Calculated properties

compound, space group, functional, remark, formation energy [eV/atom]
NbW2B6, R-3m, PET-OMAD-S (machine-learned potential), -, -0.35
FePt4, "I4/m, #87", LDA, doubtful: it includes the strain energy of another functional's geometry, -0.06
YbPdIr, "Imma, #74", SCAN, -, -0.85
SrCa3Rh, "P-1, #2", PBEsol, -, -0.19
Nb3N, Pnma, PET-OMat-S (machine-learned potential), -, -0.60
Sn5Se4, "P2_1/c, #14", HSE06, doubtful: it includes the strain energy of another functional's geometry, -0.28
CaZn2Bi2, "P-3m1, #164", vdW-DF3-opt1, doubtful: it includes the strain energy of another functional's geometry, -0.29
CrCo2, "Cmcm, #63", r2SCAN, -, 0.30